DFT results

formula	space group	case	theory	remark	result
RuSeTe	P21/c	Bi substituting for Te, 1 in 8	BEEF-vdW	doubtful: it includes the strain energy of another functional's geometry	substitutional energy 0.91 eV
Pb₅SSe₂Te₂	#71	(010) slab, 9.3 Å thick film	vdW-DF2	-	computed direct gap E_g,dir 0.609 eV
ZrMoN₂ (zirconium molybdenum nitride)	#187	neutral nitrogen vacancy (next to 2 Mo and 3 Zr), relative to the pure elements, supercell of 32 atoms	GGA-PBEsol	-	E_form 1.92 eV
S₄Se₄Sn₃Zr	#12	-	GGA-PBEsol	-	density of electronic states g(E) within roughly 0.4 eV on either side of the Fermi level 0.196 states/eV per atom